BiHf2N [P63/mmc, no. 194] | DFT (LDA) | density of states within about 0.2 eV of the Fermi level 0.426 states/eV per atom
Al2Se2Te [Immm] | DFT-r2SCAN | volume 24.0 Å³ per atom
Ir2ZnSe4 [Fd-3m, no. 227] | DFT-r2SCAN | lowest optical phonon at the zone centre (negative if imaginary) 90.10 cm⁻¹ | mean lattice thermal conductivity at 300 K 17.52 W/(m K) | mean lattice thermal conductivity at 300 K with a single isotope of each element 17.87 W/(m K)
Al3PAs2 [Imm2, no. 44] | DFT-PBEsol | longitudinal speed of sound in a polycrystal 6.341 km/s | transverse speed of sound in a polycrystal 3.553 km/s | elastic Debye temperature 420.1 K
Ge3C [P-3m1, no. 164], in the Si3C lattice | DFT-PBEsol | lowest optical phonon at the zone centre (negative if imaginary) -36.59 cm⁻¹
LaYSc2Au4In4 [C2/m] | PET-OMAD-S (machine-learned potential) | formation energy -0.68 eV per atom
TaPd6Al [P4/mmm] | DFT (LDA) | volume 14.3 Å³ per atom
CdMgSi2Sb2As2 [C2, no. 5] | DFT-HSE06 | density 4.547 g/cm³ | mean distance to the nearest neighbour 2.504 Å | lattice constant a 8.650 Å | lattice constant b 11.38 Å | lattice constant c 6.057 Å | β of the conventional cell 134.1 °